SnZnO2 (P-6m2, #187); MACE-MPA-0 (machine-learned potential); formation energy -1.03 eV per atom
CsNbO3 (P4mm); MACE-MPA-0 (machine-learned potential); formation energy -2.52 eV per atom
Ga3PAs2 (Imm2, #44); r2SCAN (remark: doubtful: it includes the strain energy of another functional's geometry); formation energy -0.47 eV per atom
CuNi7 (Fm-3m, #225); MACE-MPA-0 (machine-learned potential); formation energy 0.02 eV per atom
Ba2Ag2CSe (P-6m2); LAK (remark: doubtful: it includes the strain energy of another functional's geometry); formation energy -0.06 eV per atom
InAgSi2O6 (I-42m, #121); MACE-MPA-0 (machine-learned potential); formation energy -1.79 eV per atom
SnSi5 (P3m1); PET-MAD-S 1.6 (machine-learned potential); formation energy 0.11 eV per atom
silver sulphide (Cmcm, #63), Cmc21 symmetry before relaxation; PBEsol; formation energy -0.04 eV per atom [measured: Ag2S (α): formation enthalpy -33 kJ/mol (298.15 K)]